K₄HgAs₂ (0001) [R3̄m, No. 166], K-terminated, with As beneath, from the bulk band edges by r²SCAN+rVV10 → conduction band minimum below the vacuum level 1.47 eV
aluminum nitride (AlN), Sc-on-Al substitution neighboring an O-on-N substitution by DFT-HSE06 (remark: shallow levels aren't counted) → highest charge state in which the defect is stable 1 e, lowest stable charge state -1 e
LaZn₂Al₂ (112) [I4/mmm, No. 139], Zn-terminated, with LaAl₂ beneath by DFT-r2SCAN → surface energy 1.18 J/m²
Sr₂Mn(PO₄)(P₂O₇) [P2₁/c, No. 14], (010) surface plane, terminated by Sr (out of SrMnPO₃), with O, O (out of PO₃), O, PO₂ (out of PO₃), MnPO (out of SrMnPO) and 2 O beneath, from the bulk band edges by DFT-HSE06 → conduction band minimum below the vacuum level 4.50 eV